Simulation summary

DD-PBE0 on HSE06 geometries predicts that Y_{Al}–V_{Al} in sapphire (Al2O3) (charge 0, spin 1/2, about C1 symmetry, nucleus: Al with 6 O at 1.86 to 1.97 Å, part of the defect, 3.64 Å from the atom with the most spin) (remark: a lower, rearranged state exists) has a quadrupole coupling eQVzz/h of ²⁷Al of 5.14 MHz and a net spin on the atom (in its Voronoi cell) of 0.000 electrons.
DD-PBE0 on HSE06 geometries gives C on N's site next to Mg on Al's site in wurtzite AlN (P63mc) (charge 0, spin 1, about Cs symmetry, nucleus: Al with 3 N at 1.86 to 1.90 Å and 1 C at 1.95 Å, 1.95 Å from the atom with the most spin) (remark: the ground state is unsure) a quadrupole coupling eQVzz/h of ²⁷Al of 3.95 MHz and a net spin on the atom (in its Voronoi cell) of 0.007 electrons.